HfO$_2$(-111) (monoclinic, hydroxylated, 2.3 terminal OH nm⁻² + 2.3 bridging OH nm⁻²), Hf atom (in C3H8HfN; bonded to N, and to 3 O of the surface) of the adsorbed product of the step O-H* + (O)2Hf(NEtMe)2* → (O)3Hf(NEtMe)* + HNEtMe (earlier: Hf(NEtMe)4 binds at O-H and loses NEtMe as HNEtMe, then the grafted group loses NEtMe as HNEtMe to another O-H), coverage 0.76 per nm² | PBEsol ΔSCF on r²SCAN+rVV10 geometries (remark: its lab check passed, but had no case like this; the product may have lower forms; less sure for a transition metal in a compound) | Hf 4f7/2 core-level shift with respect to the substrate line -0.42 eV